Calculated properties

| compound | space group | method | normalized volume derivative of the magnetic moment, (V/M)(dM/dV) | bulk modulus [GPa] |
|---|---|---|---|---|
| Na2FeIrO6 | Cm | r2SCAN+U | 0.25 | 135 |